Simulation summary

At the DFT-LDA level, Hf2TiNbN4 [Cmmm] shows a density of states within about 0.2 eV of the Fermi level of 0.401 states/eV per atom.

At the optB88-vdW level, ReSTe [P3̄m1, No. 164] (constrained to the WSTe lattice) shows a density of states within about 0.2 eV of the Fermi level of 0.878 states/eV per atom.

According to SCAN, BiFeMn [P6̄2m, No. 189] has a density of states within about 0.2 eV of the Fermi level of 0.668 states/eV per atom, a spin polarisation near the Fermi level of -26.61 % and a largest spin moment on one atom of 3.912 μB.

At the DFT (PBE) level, Zr4Ge3Sn [P3m1] (-1.2% biaxial strain in the (0001) plane) shows a density of states within about 0.2 eV of the Fermi level of 0.605 states/eV per atom.

According to r2SCAN meta-GGA, PtPdSi [F-43m] (-1.5% uniaxial strain along [001]) has a density of states within about 0.2 eV of the Fermi level of 0.406 states/eV per atom, a mean Fermi velocity of 7.226 10⁵ m/s, an energy relative to the unstrained cell of -0.768 meV/atom and a uniaxial stress, positive in tension of -0.405 GPa.

According to PW91, Co₄Nb₃Ti [P4/mmm, No. 123] has a density of states within about 0.2 eV of the Fermi level of 0.905 states/eV per atom, a spin polarisation near the Fermi level of 39.45 % and a largest spin moment on one atom of 1.322 μB.

At the DFT (PBEsol) level, SnMo [P2₁3, No. 198] shows a density of states within about 0.2 eV of the Fermi level of 0.948 states/eV per atom.

According to DFT (PBEsol), SnFe₃ [P6₃/mmc, No. 194] (spin-unpolarized) has a density of states within about 0.2 eV of the Fermi level of 2.943 states/eV per atom.